[DFT (PBEsol)] ordered Al0.5Ga0.5N (space group R-3m, rhombohedral), fixed ScGaN2 cell (remark: without LO-TO splitting): maximum zone-center phonon frequency (no LO-TO splitting) = 554 cm⁻¹
[DFT (PBEsol)] CdSnO3 (space group R32, rhombohedral): volume per atom = 13.0 Å3/atom